First-principles data

According to LAK, rhombohedral PtHgO2 [R-3m] has a density of states within about 0.2 eV of the Fermi level of 0.830 states/eV per atom and a mean Fermi velocity of 3.569 10⁵ m/s.

According to SevenNet-l3i5 (machine-learned potential), orthorhombic TiSi2O6 [C222] (ordered, space group P2, 33% unlike pairs) has a volume of 16 Å³/atom.

According to HSE, Al3PAsSb [Imm2] has a computed smallest direct gap of 1.928 eV.

According to PET-OMat-S (machine-learned potential), NbCr3C4 [Pmmm] has a shear modulus (Hill average) of 134.5 GPa, a Young's modulus (Hill average) of 336.9 GPa, a Poisson's ratio (Hill average) of 0.252, a longitudinal speed of sound in a polycrystal of 7.867 km/s, a transverse speed of sound in a polycrystal of 4.527 km/s and an elastic Debye temperature of 709.4 K.